DFT results

SrSn2Sb2 (P-3m1); SevenNet-l3i5 (machine-learned potential); elastic constant C11 33.50 GPa; elastic constant C12 39.13 GPa; elastic constant C13 16.57 GPa; elastic constant C33 22.38 GPa; elastic constant C44 8.53 GPa